| Crystal | Space group | Functional | Elastic constant C44 [GPa] | Poisson's ratio (Hill average) | Longitudinal speed of sound in a polycrystal [km/s] | Transverse speed of sound in a polycrystal [km/s] | Elastic Debye temperature [K] |
|---|---|---|---|---|---|---|---|
| rhombohedral AlZn3Cd2 | R-3m, rhombohedral | PET-MAD-S 1.6 (machine-learned potential) | 7.30 | 0.416 | 3.494 | 1.325 | 173.6 |